Simulation summary

Q: What does a mean-field microkinetic model on rev-vdW-DF2 (worse than guessing on published processes) give for thermal atomic layer deposition of TaSi$_{2}$ from Ta(CH$_{3}$)$_{3}$Cl$_{2}$ followed by SiH$_{4}$ on the Si-terminated TaSi$_{2}$(10-12) surface (doses: 10 Pa for 2 s then 100 Pa for 10 s, with 5 s purges) (remark: this model missed its lab check; the model has no sink for the precursor's carbon, so any that stays limits growth; saturation is unsure, as dense layers rebuild the surface; no growth of TaSi2, with solid SiC favoured; that may be false, as this functional puts deposition too far uphill; not yet steady)?
A: The net Si GPC at 200 °C is 0.0061 atoms/nm², the net Ta GPC at 200 °C is 0.00 atoms/nm², the net Si GPC at 400 °C is 0.00 atoms/nm² and the net Ta GPC at 400 °C is 0.00 atoms/nm².